At the PBEsol level, L11 NiCu (under uniaxial strain of -1.6% in the [1-100] direction) (remark: doubtful) shows a density of states within about 0.2 eV of the Fermi energy of 0.841 states/eV per atom.